Calculated properties

r²SCAN+rVV10 run on La3MgAlSe7 in P63 finished: F_vib including zero-point energy at 50 K = 27 meV/atom, F_vib including zero-point energy at 100 K = 22 meV/atom, F_vib including zero-point energy at 200 K = 0.0 meV/atom, F_vib including zero-point energy at 298 K = -33 meV/atom, F_vib including zero-point energy at 600 K = -179 meV/atom, F_vib including zero-point energy at 1000 K = -431 meV/atom
r²SCAN+U run on Rb2NaCoF6 in Immm, No. 71 finished: F_vib including zero-point energy at 50 K = 40 meV/atom, F_vib including zero-point energy at 100 K = 37 meV/atom, F_vib including zero-point energy at 200 K = 21 meV/atom, F_vib including zero-point energy at 298 K = -6 meV/atom, F_vib including zero-point energy at 600 K = -127 meV/atom, F_vib including zero-point energy at 1000 K = -346 meV/atom
r2SCAN run on YNiSi3 in Cmmm finished: F_vib including zero-point energy at 50 K = 47 meV/atom, F_vib including zero-point energy at 100 K = 45 meV/atom, F_vib including zero-point energy at 200 K = 33 meV/atom, F_vib including zero-point energy at 298 K = 12 meV/atom, F_vib including zero-point energy at 600 K = -92 meV/atom, F_vib including zero-point energy at 1000 K = -289 meV/atom
r²SCAN+rVV10 run on Pb6LaO7Br in Cmcm, No. 63 finished: F_vib including zero-point energy at 50 K = 38 meV/atom, F_vib including zero-point energy at 100 K = 33 meV/atom, F_vib including zero-point energy at 200 K = 11 meV/atom, F_vib including zero-point energy at 298 K = -20 meV/atom, F_vib including zero-point energy at 600 K = -157 meV/atom, F_vib including zero-point energy at 1000 K = -396 meV/atom
r²SCAN+U run on SrAgNiF6 in P21/c finished: F_vib including zero-point energy at 50 K = 43 meV/atom, F_vib including zero-point energy at 100 K = 40 meV/atom, F_vib including zero-point energy at 200 K = 25 meV/atom, F_vib including zero-point energy at 298 K = 1 meV/atom, F_vib including zero-point energy at 600 K = -115 meV/atom, F_vib including zero-point energy at 1000 K = -326 meV/atom
r²SCAN+U run on K2Zn4Mn2Si4O15 in Imm2, No. 44 finished: F_vib including zero-point energy at 50 K = 75 meV/atom, F_vib including zero-point energy at 100 K = 73 meV/atom, F_vib including zero-point energy at 200 K = 63 meV/atom, F_vib including zero-point energy at 298 K = 46 meV/atom, F_vib including zero-point energy at 600 K = -41 meV/atom, F_vib including zero-point energy at 1000 K = -210 meV/atom
r²SCAN+rVV10 run on MgZnTe2 in I-42d, No. 122 finished: F_vib including zero-point energy at 50 K = 26 meV/atom, F_vib including zero-point energy at 100 K = 20 meV/atom, F_vib including zero-point energy at 200 K = -5 meV/atom, F_vib including zero-point energy at 298 K = -41 meV/atom, F_vib including zero-point energy at 600 K = -193 meV/atom, F_vib including zero-point energy at 1000 K = -455 meV/atom
r²SCAN+rVV10 run on NH4F·NH3 in Pca21, No. 29 finished: F_vib including zero-point energy at 50 K = 247 meV/atom, F_vib including zero-point energy at 100 K = 246 meV/atom, F_vib including zero-point energy at 200 K = 240 meV/atom, F_vib including zero-point energy at 298 K = 231 meV/atom, F_vib including zero-point energy at 600 K = 182 meV/atom, F_vib including zero-point energy at 1000 K = 83 meV/atom